Bi3Te2Se (P-3m1), Sb substituting for Bi (site 2 of 3), 1 in 18
functional: r2SCAN+rVV10
lattice parameter along the a axis: 4.338 angstrom
unit cell dimension c: 24.43 angstrom
average distance from the dopant site to its 6 nearest neighbors: 3.039 angstrom
relative change in volume per atom: -0.315 %

Ta4Mo3 (R-3m), Ta-site Hf (HfTa) (site 1 of 2), 1 out of 16
functional: r²SCAN
lattice parameter along the a axis: 4.573 angstrom
unit cell dimension c: 19.71 angstrom
average distance from the dopant site to its 14 nearest neighbors: 3.012 angstrom
relative change in volume per atom: 0.625 %